compound, symmetry, case, theory, remark, result
Ir₂PtCoGe₂Si₆, "Pm, no. 6", -, PBEsol, -, density of states within about 0.4 eV of the Fermi level 0.292 states/eV per atom; energy of mixing from CoIrGeSi3 and PtIrGeSi3 in the R3m structure 7.758 meV/atom
zinc telluride (ZnTe), "P6₄22, no. 181", "Au-for-Zn substitution, site fraction 1/12", r2SCAN, doubtful, substitution energy 1.17 eV